Computed values

| formula | symmetry | case | functional | E_surf [J/m2] |
|---|---|---|---|---|
| Au2CuSn3 | Cmcm | (010) surface, 11.2 Å film | PET-OMAD-S (machine-learned potential) | 0.68 |